Simulation summary

compound	system	functional	remark	log10 of the rate constant of the reaction from the adsorbed state in s⁻¹ (250 °C)
amorphous SiO$_{2}$ with 4.1 OH per 100 Å² of surface	reaction O-[C2H6ClSi]* + Ru(EtCp)2 → O-Ru(EtCp)* + [C2H6ClSi]EtCp (Ru(EtCp)2 = bis(ethylcyclopentadienyl)ruthenium) at a full inhibitor layer of dichlorodimethylsilane (bound by SiMe2Cl2 + H* → SiC2H6Cl* + HCl; 2.8 per nm²), 1.45 nm² surface unit cell, gas-phase pressure of 10 Pa	transition-state theory on optB88-vdW//r²SCAN+rVV10	not checked against measurements; from a constrained structure, not a true saddle; one patch of a glass that a learned potential made; the slab has a lower form; with estimated vibrations	-35.1
amorphous Al$_{2}$O$_{3}$ with 7.2 OH per 100 Å² of surface	reaction Mo(MeCp)(CO)2(NO) → Mo(MeCp)(CO)(NO)* + CO (Mo(MeCp)(CO)2(NO) = dicarbonyl(methylcyclopentadienyl)(nitrosyl)molybdenum) at a full inhibitor layer of acetic acid (bound by AcOH + OH* → C2H3O2* + H2O; 5.4 per nm²), less one molecule per cell,, 1.11 nm² surface unit cell, gas-phase pressure of 10 Pa	transition-state theory on HSE06-D3(BJ)//r²SCAN+rVV10	not checked against measurements; one patch of a glass that a learned potential made; the reference layer relaxed to a lower form; the slab has a lower form; with estimated vibrations	-19.5
amorphous HfO$_{2}$ with 6.7 OH per 100 Å² of surface	reaction ethanedithiol → C2H5S2* + H* (by S-H scission; ethanedithiol = 1,2-ethanedithiol), 1.19 nm² surface unit cell, gas-phase pressure of 10 Pa	transition-state theory on rev-vdW-DF2//r²SCAN+rVV10	this method missed its lab check on sticking probabilities; one patch of a glass that a learned potential made; with estimated vibrations	10.1
amorphous Si$_{3}$N$_{4}$ with 4.3×10¹⁴ cm⁻² NH$_{2}$ and 4.3×10¹⁴ cm⁻² NH	reaction N-H* + Ru(EtCp)2 → N-Ru(EtCp)* + EtCpH (Ru(EtCp)2 = bis(ethylcyclopentadienyl)ruthenium) at a full inhibitor layer of pivalic acid (bound by tBuCOOH + NH2* → C5H9O2* + NH3; 3.4 per nm²), 1.16 nm² surface unit cell, gas-phase pressure of 10 Pa	transition-state theory on ωB97M-V//r²SCAN+rVV10	not checked against measurements; a structure isn't fully relaxed; from a constrained structure, not a true saddle; its edge-sharing tetrahedra may be unusually reactive; one patch of a glass that a learned potential made; the slab has a lower form; with estimated vibrations	-82.4
bare Ru(0001) slab	reaction HfCpCl3 → Hf(C5H5)Cl2* + Cl* (HfCpCl3 = trichloro(cyclopentadienyl)hafnium) at a full inhibitor layer of acetic acid (bound by AcOH → C2H3O2* + ½ H2; 7.6 per nm²), less one molecule per cell,, 1.57 nm² surface unit cell, gas-phase pressure of 10 Pa	transition-state theory on rev-vdW-DF2//r²SCAN+rVV10	not checked against measurements; from a constrained structure, not a true saddle; the inhibitors move aside, over an unknown barrier; with estimated vibrations	-18.1
bare W(110) slab	reaction Si2Cl6 → Si2Cl5* + Cl*, 1.13 nm² surface unit cell, gas-phase pressure of 10 Pa	transition-state theory on optB88-vdW//r²SCAN+rVV10	r2SCAN+rVV10 missed its lab check on sticking probabilities; a lower, reacted state exists; with estimated vibrations	10.5